Computed values

monoclinic ordered GeS<sub>0.25</sub>Se<sub>0.25</sub>Te<sub>0.5</sub> (#12) / PBE (remark: doubtful: the gap is so narrow that the bands may be inverted) / electron effective mass m*: 0.11 m_e
HfS2, sheet / r2SCAN / electron effective mass m*: 0.46 m_e
orthorhombic Ba<sub>2</sub>ZnS<sub>3</sub> (#62), (001) in-plane biaxial strain of -1.5%, no out-of-plane cell relaxation / WC / electron effective mass m*: 0.52 m_e
orthorhombic Au<sub>3</sub>TaS<sub>2</sub>Te<sub>2</sub> (#35), (010) plane strained biaxially by -0.8% / SCAN / electron effective mass m*: 0.24 m_e
monoclinic Ge<sub>6</sub>SeTe<sub>5</sub> (#8), (001) in-plane biaxial strain of +2%, no out-of-plane cell relaxation / PBEsol / electron effective mass m*: 0.24 m_e
rhombohedral BiSbSe<sub>2</sub>Te (#160) / r2SCAN / electron effective mass m*: 0.14 m_e
monoclinic ScInSiGeO<sub>7</sub> (#5), ordered, space group C2, 100% unlike pairs / r2SCAN / electron effective mass m*: 0.45 m_e
trigonal ordered Mg<sub>0.25</sub>Cd<sub>0.25</sub>Zn<sub>0.5</sub>O (#156), (0001) in-plane biaxial strain of +1.5%, no out-of-plane cell relaxation / PBEsol / electron effective mass m*: 0.14 m_e
monoclinic ordered In<sub>0.5</sub>Ga<sub>0.375</sub>Sc<sub>0.125</sub>N (#6) / PBE / electron effective mass m*: 0.09 m_e
tetragonal Sr<sub>3</sub>HfTi<sub>2</sub>O<sub>9</sub> (#123), under uniaxial strain of +2.4% in the [001] direction, other dimensions fixed / PBEsol / electron effective mass m*: 0.61 m_e
trigonal cadmium sulfide (#156), (0001) plane strained biaxially by +1.5% / PBEsol / electron effective mass m*: 0.11 m_e [measured: unstrained CdS (phase not stated): electron mass = 0.21 m_e (weighted average over directions)]
monoclinic PbSi<sub>5</sub>N<sub>8</sub> (#6) / PBEsol / electron effective mass m*: 0.55 m_e
rhombohedral LiInPI (#160) / PBE / electron effective mass m*: 0.42 m_e
monoclinic ScGaO<sub>3</sub> (#12), ε_[100] = -2%, uniaxial / PBEsol / electron effective mass m*: 0.43 m_e
YIn2N3 (Immm) / mBJ / electron effective mass m*: 0.16 m_e
Ga4Al2P3As3 (P3m1) / r2SCAN / electron effective mass m*: 0.15 m_e
hexagonal BiAlO<sub>3</sub> (#194), lattice fixed to that of LuAlO<sub>3</sub> / PBE+D3(BJ) / electron effective mass m*: 0.26 m_e
trigonal ordered AlP<sub>0.5</sub>As<sub>0.5</sub> (#156) / LDA / electron effective mass m*: 0.38 m_e
La2TaSbO8 (Cm), -1% biaxial strain in the (010) plane / r2SCAN / electron effective mass m*: 1.51 m_e
tetragonal ZnSnO<sub>2</sub> (#99), at 6 gigapascals / rev-vdW-DF2 / electron effective mass m*: 0.43 m_e
hexagonal LuYO<sub>3</sub> (#194) / r2SCAN / electron effective mass m*: 0.41 m_e
monoclinic ZrMoO<sub>5</sub> (#6) / PBEsol (remark: doubtful) / electron effective mass m*: 0.87 m_e
monoclinic Cs<sub>2</sub>LiGaH<sub>4</sub>F<sub>2</sub> (#12), ε_[001] = -2%, uniaxial / PBEsol / electron effective mass m*: 0.59 m_e
trigonal ScAlBN<sub>3</sub> (#156) / r2SCAN (remark: doubtful) / electron effective mass m*: 2.22 m_e
trigonal Sc<sub>2</sub>InN<sub>3</sub> (#164), (10-10) in-plane biaxial strain of +2%, no out-of-plane cell relaxation / r2SCAN+D3(BJ) (remark: doubtful) / electron effective mass m*: 0.57 m_e
HfZr3O8 (Amm2), -1% biaxial strain in the (010) plane / PBEsol / electron effective mass m*: 0.77 m_e
orthorhombic TaVO<sub>5</sub> (#62) / PBEsol / electron effective mass m*: 0.69 m_e
tetragonal La<sub>2</sub>ScAlO<sub>6</sub> (#123) / PBE / electron effective mass m*: 0.64 m_e
rhombohedral Na<sub>2</sub>Hf<sub>3</sub>Cl<sub>8</sub> (#160), (11-20) plane strained biaxially by +4.5% / GLLB-SC (remark: doubtful) / electron effective mass m*: 1.83 m_e
monoclinic LaLuSi<sub>2</sub>O<sub>7</sub> (#5), shear strain of +2.25% between the [100] and [010] directions / PBE / electron effective mass m*: 0.55 m_e
RbAgIn2Br8 (P-1) / PBEsol / electron effective mass m*: 0.36 m_e
cubic potassium fluoride (#225), at 2.5 gigapascals / rSCAN / electron effective mass m*: 0.53 m_e